## Ti3Ta4W12Ru4Os4Sn3 in Cmmm
Meep, on r2SCAN results
wire-grid polarization extinction ratio (PER) at 248 nm: 35.9 dB

## Ti3SnC2 MAX phase in P63/mmc
Meep, on r2SCAN results
wire-grid polarization extinction ratio (PER) at 248 nm: 30.2 dB
WGP transmittance T at λ = 248 nm: 48 %

## BaBi$_3$IO$_4$Se in P4/nmm, no. 129
Meep, on r2SCAN with the gap of HSE06 results
wire-grid polarization extinction ratio (PER) at 248 nm: 47.2 dB
WGP transmittance T at λ = 248 nm: 40 %